Calculated properties

Crystal & System & Theory & Remark & Result \\
\hline
Sc(CH3NCH2)* on Al/Sc-terminated Al3Sc(111) & - & r²SCAN+rVV10//rev-vdW-DF2 & the same calculation in rev-vdW-DF2 missed its lab check & formation energy relative to Sc(s), CH4(g), NH3(g) and H2(g) 1.24 eV \\
one F atom replacing one O atom in amorphous Ga-Zn oxide (Ga:Zn atomic ratio 1:5) & O site with d(O–Ga) = 1.87 Å and d(O–Zn) = 2.02, 2.03, 2.12 Å in the defect-free cell, ε_F at CBM, μ = ½E(F2) and ½E(O2) & HSE06 (relaxed in HSE06) & a learned potential made the glass; not checked against measurements; one site in one model & E_f (q = +1) -0.40 eV \\
chlorine-on-oxygen substitutional defect in InGaZnO4 (amorphous, low density, 4.75 g/cm³) & parent site O, CN = 3: Zn 2.06 Å, In 2.07 Å, In 2.09 Å, Fermi level: CBM, references: ½Cl2, ½O2 & r²SCAN & a learned potential made the glass; not checked against measurements; one site in one model & E_f (q = +1) 0.69 eV \\
Mo(110) with adsorbed Mo(C2H5)I3 & - & r²SCAN+rVV10//rev-vdW-DF2 & the same calculation in rev-vdW-DF2 missed its lab check; some starts fell apart, so it may be short-lived & formation energy relative to Mo(s), CH4(g), HI(g) and H2(g) -6.00 eV \\
Ru(cyclo[C(CH2CH2)CHCHCHCH])(dmpd) adsorbed on Ru(10-11) & dmpd: 2,4-dimethylpentadienyl & rev-vdW-DF2 & this method missed its lab check & formation energy w.r.t. Ru(s) + CH4(g) + H2(g) 9.48 eV \\
Rh(211) with adsorbed CHCCCH2CHCO & - & optB88-vdW//rev-vdW-DF2 & the same calculation in rev-vdW-DF2 missed its lab check & formation energy relative to CH4(g), H2O(g) and H2(g) 6.01 eV \\
N on O's site in amorphous In-Ga-Zn oxide (In:Ga:Zn = 2:1:1) & mean over sites, Fermi level at the conduction band minimum, against ½N2 and ½O2 & r²SCAN & a learned potential made the glass; not checked against measurements, and a related check on crystals missed & E_f (q = +1) 5.35 eV; E_f (q = -1) 4.17 eV \\
F occupying the oxygen site in amorphous 1:3:2 In-Ga-Zn oxide & O site, bond lengths before defect formation: 1.84 Å to Ga, 1.89 Å to Zn, 2.16 Å to In, ε_F at CBM, vs. ½F2 and ½O2 & HISS & a learned potential made the glass; not checked against measurements; one site in one model; may include the glass's own relaxation; the ion has left its site, so it's more like an interstitial near a neutral vacancy & E_f (q = -1) 0.11 eV \\
(N2)_i in amorphous In–Ga–Zn–O (In:Ga:Zn = 4:2:3) & void-adjacent site where it sits as molecular N2 in charge state 0, neither N bonded to a metal, E_F at the CBM, relative to N2 gas & DD-PBE0 & a learned potential made the glass; not checked against measurements; without dispersion; one site in one model & E_f (q = 0) 2.34 eV \\
SiHI2 on Si-terminated tetragonal WSi2(112) & - & optB88-vdW//rev-vdW-DF2 & the same calculation in rev-vdW-DF2 missed its lab check; some starts fell apart, so it may be short-lived & formation energy relative to HI(g), SiH4(g) and H2(g) -2.80 eV \\
Ti(NH)F3* on N/Ti-terminated TiN(100) & - & RPBE//rev-vdW-DF2 & the same calculation in rev-vdW-DF2 missed its lab check & formation energy relative to Ti(s), HF(g), NH3(g) and H2(g) -5.84 eV \\
CHCHCHC adsorbed on Al-terminated theta-CuAl2(001) & - & optB88-vdW//rev-vdW-DF2 & the same calculation in rev-vdW-DF2 missed its lab check & formation energy referenced to gas-phase CH4 and H2 4.61 eV \\
Ir(211) with adsorbed SiF & - & r²SCAN+rVV10//rev-vdW-DF2 & the same calculation in rev-vdW-DF2 missed its lab check & formation energy relative to HF(g), SiH4(g) and H2(g) -4.48 eV \\
N on O's site in amorphous In-Ga-Zn oxide (In:Ga:Zn = 2:3:1) & at an O site originally bonded to Ga at 1.94 Å, Ga at 2.06 Å, In at 2.23 Å, In at 2.37 Å, Fermi level at the conduction band minimum, against ½N2 and ½O2 & DD-PBE0 & a learned potential made the glass; not checked against measurements, and a related check on crystals missed; a single hole may be bound too weakly; one site in one model & E_f (q = 0) 4.79 eV \\
PH adsorbed on Co(0001) & - & optB88-vdW//rev-vdW-DF2 & the same calculation in rev-vdW-DF2 missed its lab check & formation energy referenced to gas-phase PH3 and H2 -1.42 eV \\
SiHCH2CHCH2* on Ni/Si-terminated NiSi(111) & - & optB88-vdW//rev-vdW-DF2 & the same calculation in rev-vdW-DF2 missed its lab check; the surface itself rearranges & formation energy relative to CH4(g), SiH4(g) and H2(g) 1.07 eV \\
one N atom replacing one O atom in amorphous In-Ga oxide (In:Ga atomic ratio 3:1) & former O site (4 × In, originally 2.13, 2.21, 2.31, 2.64 Å), E_F at CB edge, vs. 1/2 N2 and 1/2 O2 & HISS & a learned potential made the glass; not checked against measurements, and a related check on crystals missed; one site in one model & E_f (q = +1) 6.10 eV; E_f (q = -1) 4.24 eV \\
Ru(dmbd)(CO) adsorbed on Al-terminated RuAl(100) & dmbd: 2,3-dimethylbutadiene & RPBE//rev-vdW-DF2 & the same calculation in rev-vdW-DF2 missed its lab check & formation energy relative to Ru(s), CH4(g), H2O(g) and H2(g) 6.73 eV \\
one F atom replacing one O atom in amorphous Ga-Zn oxide (Ga:Zn atomic ratio 5:1) & O site, originally CN = 3 with r(O–Ga) = 1.85, 1.85, 1.89 Å, E_C − E_F = 0, w.r.t. ½F2 and ½O2 & HSE & a learned potential made the glass; not checked against measurements; one site in one model; a lower form of another sort isn't counted & E_f (q = +1) 0.89 eV \\
AlH* on Al/Ir-terminated IrAl(110) & - & rev-vdW-DF2 & this method missed its lab check; some starts fell apart, so it may be short-lived & formation energy relative to Al(s) and H2(g) -1.39 eV \\
CH3CH(CH3)NH surface species on a CoSi2(111) slab with silicon termination & - & RPBE//rev-vdW-DF2 & the same calculation in rev-vdW-DF2 missed its lab check & formation energy relative to CH4(g), NH3(g) and H2(g) 2.24 eV \\
W(110) with adsorbed COH & - & RPBE//rev-vdW-DF2 & the same calculation in rev-vdW-DF2 missed its lab check & formation energy relative to CH4(g), H2O(g) and H2(g) 1.20 eV \\
interstitial N2 molecule in a-InZnO with In:Zn = 2:1 & void-adjacent site where it sits as molecular N2 in charge state 0, neither N bonded to a metal, E_F at the CBM, relative to N2 gas & HSE & a learned potential made the glass; not checked against measurements; without dispersion; one site in one model & E_f (q = 0) 0.77 eV \\
interstitial O in non-crystalline Ga2O3 & site geometry at q = 0: peroxide, O(1)–Ga 1.97, 1.98 Å, O(2)–Ga 1.94, 1.95 Å, E_F = E_C, ½O2 reference & HISS & a learned potential made the glass; not checked against measurements, and a related check on crystals missed; a single hole may be bound too weakly; one site in one model & E_f (q = -1) -0.71 eV \\